Simulation summary

At the B2GP-PLYP-D3(BJ)//ωB97X-D3(BJ) level, the fragmentation of BiI into bismuth and iodine atoms in the vapor phase (remark: not checked against measurements) shows a dissociation energy at 0 K of 2.17 eV.
At the r²SCAN-D4//ωB97X-D3(BJ) level, the gas-phase dissociation SnMe(OMe)2 → Sn(OMe)2 + CH3 (remark: not checked against measurements) shows a dissociation energy at 0 K of 0.74 eV.
According to CCSD(T)//ωB97X-D3(BJ), the gas-phase dissociation i-Si4H10 → SiH(SiH3)2 + SiH3 (remark: not checked against measurements) has a dissociation energy at 0 K of 3.14 eV.
According to CCSD(T)//ωB97X-D3(BJ), the gas-phase dissociation SiMe3Cl → SiMe3 + Cl (remark: not checked against measurements) has a dissociation energy at 0 K of 5.04 eV.